First-principles data

ωB97M-V//ωB97X-D3(BJ) run on gaseous P2H4, name: diphosphane (remark: not checked against measurements) finished: adiabatic IE = 8.80 eV
PBE0-D3(BJ)//ωB97X-D3(BJ) run on gaseous PFCl2, name: dichlorofluorophosphine (remark: not checked against measurements) finished: adiabatic IE = 9.99 eV, EA_ad = 1.19 eV, vertical photodetachment energy of the anion = 3.63 eV
B2GP-PLYP-D3(BJ)//ωB97X-D3(BJ) run on gaseous AlMe(NH2)2, name: diamido(methyl)aluminium (remark: not checked against measurements) finished: adiabatic IE = 8.94 eV
PBE0-D3(BJ)//ωB97X-D3(BJ) run on gaseous NbO2, name: niobium dioxide finished: adiabatic IE = 7.89 eV
ωB97M-V//ωB97X-D3(BJ) run on gaseous HfCl3(OH2), name: aquatrichlorohafnium (remark: not checked against measurements) finished: adiabatic IE = 6.09 eV
PBE0-D3(BJ)//ωB97X-D3(BJ) run on gaseous CHFBr2, name: dibromofluoromethane (remark: not checked against measurements) finished: adiabatic ionization energy (AIE) including structural rearrangement of the cation = 10.13 eV, adiabatic electron affinity for forming the anion as weakly bound fragments = 1.10 eV, VDE of the anion (dissociated into weakly bound fragments) = 3.64 eV
B2GP-PLYP-D3(BJ)//ωB97X-D3(BJ) run on gaseous PN, name: phosphorus mononitride (remark: not checked against measurements; spin-contaminated) finished: adiabatic IE = 12.05 eV
ωB97M-V//ωB97X-D3(BJ) run on gaseous CF3CHCH (remark: not checked against measurements) finished: adiabatic IE = 9.14 eV
B2GP-PLYP-D3(BJ)//ωB97X-D3(BJ) run on gaseous GeF2Br2, name: dibromodifluorogermane (remark: not checked against measurements) finished: adiabatic IE = 11.11 eV, electron affinity (vertical) = 0.67 eV, EA_ad = 2.05 eV, vertical photodetachment energy of the anion = 3.54 eV
B2GP-PLYP-D3(BJ)//ωB97X-D3(BJ) run on gaseous CBr, name: bromomethylidyne radical finished: adiabatic IE = 8.72 eV
ωB97M-V//ωB97X-D3(BJ) run on gaseous C6H3F2 (SMILES Fc1[c]cc(F)cc1) (remark: not checked against measurements) finished: adiabatic IE = 9.08 eV
ωB97M-V//ωB97X-D3(BJ) run on gaseous IrBr2, name: iridium dibromide (remark: not checked against measurements; a ground state's spin is unsure) finished: adiabatic IE = 9.76 eV